Relaxed structures from a DFT study of the gas-phase silylation Ti(CH3)Cl3 + Si2Cl6 → Ti(SiCl3)(CH3)Cl2 + SiCl4

They can include metastable forms and fragments. Learned potentials proposed many of the starting structures.

A free molecule (1 C, 5 Cl, 3 H, 1 Si and 1 Ti atoms, singlet), relaxed in ωB97X-D3(BJ):
11
pbc="F F F"
Ti 0.453 0.751 -0.843
C -0.368 1.366 0.882
H -1.437 1.12 0.971
H -0.252 2.465 0.753
H 0.192 1.043 1.773
Cl 2.63 0.847 -0.82
Cl -0.879 1.021 -2.548
Cl -1.988 -1.979 0.097
Si 0.007 -1.632 -0.177
Cl 0.676 -2.882 -1.648
Cl 0.966 -2.121 1.56
